DFT results

(010) FeNi₅ surface [No. 65], 20.8 Å thick film by r²SCAN → magnetization M 1.1 μ_B/atom
(110) eta-trimanganese dinitride surface, 4.0 Å thick film by r²SCAN (remark: not the ground state) → magnetization M 2.5 μ_B/atom
V₂Sn₃S₁₀ [No. 12], two-dimensional crystal, thickness of 2 layers by HSE03 → magnetization M 0.1 μ_B/atom
D019 Co3Pt [P63/mmc], (0001) surface, 4.1 Å film by TASK → magnetization M 1.7 μ_B/atom
Co₂PtNi₂, slab model of the (001) surface, t_film ≈ 8 Å, surface ∥ parent {110}_tet by HISS (remark: doubtful: the run may have ended in a false, metastable or unconverged electronic or spin state) → magnetization M 1.3 μ_B/atom
AcCuF6 [R-3m] by HSE12 → magnetization M 0.2 μ_B/atom
(001) pyroxene-type iron metagermanate surface, 10.0 Å thick film by HSE06 → magnetization M 0.8 μ_B/atom
CoNi₂ [No. 71] by MS-B86bl → magnetization M 1.0 μ_B/atom
(001) Cu₄MnSe₄ surface [No. 121], 16.7 Å thick film by optPBE-vdW → magnetization M 0.3 μ_B/atom
MnBiS₂Br [No. 12] by HISS (remark: not the ground state) → magnetization M 1.0 μ_B/atom
(101̄0) CeAgPb surface [No. 186], 4.2 Å thick film by SCAN+rVV10 → magnetization M 0.5 μ_B/atom
(101̄1) cobalt metal surface [No. 191], 9.8 Å thick film by TM → magnetization M 1.7 μ_B/atom
UCuGa [No. 194] by r²SCAN → magnetization M 0.9 μ_B/atom
TaRuCoGa [No. 216] by HSE06 → magnetization M 0.2 μ_B/atom
(112̄0) Mn₂ZnC surface [No. 166], 8.4 Å thick film by GGA-PBEsol → magnetization M 1.0 μ_B/atom
(112̄0) NaGdSe₂ surface [No. 166], 6.2 Å thick film by GGA-PBEsol → magnetization M 1.8 μ_B/atom
(101) Co₄Pt₅Cu surface [No. 123], 10.6 Å thick film by HSE06 → magnetization M 1.1 μ_B/atom
LaYMo₂O₈ [No. 119] by GGA-PBEsol → magnetization M 0.2 μ_B/atom
KNaRu₂O₆ [No. 15] by HISS (remark: not the ground state) → magnetization M 0.2 μ_B/atom
FeAu₄, slab model of the (101) surface, thickness ≈ 8 Å, indexed as {551} in the underlying cubic cell by rMS-RPBEl → magnetization M 0.7 μ_B/atom
YScCu, slab model of the (110) surface, approximately 12 Å thick, indexed in the ordered unit cell, with Pd on the outermost Cu sites by r²SCAN → magnetization M 0.1 μ_B/atom
FeAl₂Cd₄ [No. 12] by WC → magnetization M 0.2 μ_B/atom
neptunyl difluoride [No. 166] by r2SCAN+D3(BJ) → magnetization M 0.2 μ_B/atom
CrCo₃ [No. 221] by HISS → magnetization M 1.9 μ_B/atom